First-principles data

| Formula | Space group | Case | Theory | Remark | Result |
|---|---|---|---|---|---|
| NiAs-type CuSn | - | (112̄2) facet, sites: 1 | RPA, on RPBE's structures | - | hydrogen adsorption energy in the random phase approximation 0.17 eV; oxygen adsorption energy in the random phase approximation 0.52 eV; RPA adsorption energy difference ΔE_H* − ΔE_O* -0.35 eV |
| Fe2Co5Sn | Pbam | - | r2SCAN | - | density 8.85 g/cm^3; energy relative to competing phases 168 meV per atom; cohesive energy per atom 4.47 eV per atom; total density of states (TDOS) at EF 0.66 per eV per atom |
| Sc₂ZrN₃ | Immm, No. 71 | N self-interstitial | r2SCAN | - | binding energy of a single interstitial N atom -3.13 eV; relaxation volume of one N interstitial 10.0 Å^3; net cell magnetic moment change ΔM for one added N atom 0.00 μ_B |
| ZrTaN | P4/nmm | (001) surface | r2SCAN | - | non-dissociative CO₂ adsorption energy with the r2SCAN functional -1.17 eV |
| Sc₄AgZn₃ | R3̄m, No. 166 | (0001) facet | r2SCAN | - | vacuum work function 3.18 eV |
| In₃PTe₃ | Pmn2₁, No. 31 | - | HSE06 | - | calculated smallest direct gap 0.58 eV |
| NbGe | Pnma, No. 62 | - | r2SCAN | - | density 8.24 g/cm^3; energy relative to competing phases 188 meV per atom; cohesive energy per atom 5.43 eV per atom; total density of states (TDOS) at EF 0.74 per eV per atom |
| Ba₂Pd₂Ge | Fdd2, No. 43 | - | r²SCAN+rVV10 | - | density 7.25 g/cm^3; energy relative to competing phases 11 meV per atom; cohesive energy per atom 4.19 eV per atom; total density of states (TDOS) at EF 0.08 per eV per atom |
| Ti₂V₄O₉ | C2/c, No. 15 | (101̄) facet | r²SCAN+U+rVV10 | - | valence band maximum below the vacuum level 3.67 eV |
| Bi₂SeS₂ | Pnma, No. 62 | - | r2SCAN | - | cell volume per atom 27.1 Å³/atom |
| CaB₄ | P4/mbm, No. 127 | - | r²SCAN+rVV10 | - | cell volume per atom 10.4 Å³/atom |
| farringtonite-type MgCo₂(PO₄)₂ | - | - | r2SCAN | - | density 3.47 g/cm^3; energy relative to competing phases -13 meV per atom; cohesive energy per atom 5.35 eV per atom |
| ScHO | R3̄m, No. 166 | - | r2SCAN | - | self-trapped hole level depth 1.21 eV; hole self-trapping energy 0.302 eV |
| chalcopyrite LiGaTe₂ | - | (110) facet | HSE06, as a correction to r²SCAN+rVV10 | about 0.4 eV less on a face of like energy | IP_HSE06 5.90 eV; EA (HSE06) 3.40 eV |
| Ca₄Ta₂O₉ | P3̄c1, No. 165 | - | HSE06 | - | calculated smallest direct gap 6.31 eV; calculated Eg^SOC 6.27 eV; density 5.47 g/cm^3; energy relative to competing phases -33 meV per atom |
| Sc₅As₄Te | Immm, No. 71 | (010) facet | r2SCAN | - | E_surf 0.59 J m⁻² |